First-principles data

Compound & Space group & Theory & Result \\
\hline
Bi$_3$SnO$_7$ & C222$_1$ & r²SCAN & EFG tensor eigenvalue V$_{zz}$ for Sn 3.65 ×10²¹ V/m²; tin electric field gradient (EFG) asymmetry parameter 0.83 \\
C30H32N2O8 & P-1 & r2SCAN+rVV10 & EFG tensor eigenvalue V$_{zz}$ for N 3.42 ×10²¹ V/m²; nitrogen electric field gradient (EFG) asymmetry parameter 0.98; N quadrupolar coupling constant C$_Q$ (absolute value) 1.69 MHz; highest zero-field quadrupole resonance frequency of the N nuclei 1.68 MHz \\
V$_3$Mo$_3$Fe & P2$_1$/m & r²SCAN & average QTAIM charge of V 0.58 e; average QTAIM charge of Mo -0.36 e; average QTAIM charge of Fe -0.67 e \\
BaNi(PO$_4$)$_2$ & C2/m & r2SCAN+U & P–O nearest-neighbor distance 1.52 Å; Ni–O nearest-neighbor distance 1.83 Å; Ba–O nearest-neighbor distance 2.77 Å \\